- silver vanadium oxide (Ag11V12O36) (C2, no. 5): r²SCAN (remark: the magnetic order is undecided) magnetic moment 0.01 Bohr magnetons per atom
- indium tungsten oxide (In6WO12) (R-3, no. 148), Zn on the In site: the study of a defect (r²SCAN, against HSE06's band edges) impurity formation energy for a Fermi level at the center of the band gap 1.35 eV
- Cs8Mo3O12(AsO4) (P21): r²SCAN+U calculated bandgap 0.91 eV
- Zr6Co5Bi6 intermetallic (P-4m2, no. 115): r²SCAN crystallographic density D_x 9.91 g cm⁻³, formation energy ΔE_cp relative to the most competing phases 42 meV atom⁻¹, crystal binding energy relative to isolated atoms 4.59 eV per atom, DOS at E_F 0.17 per eV per atom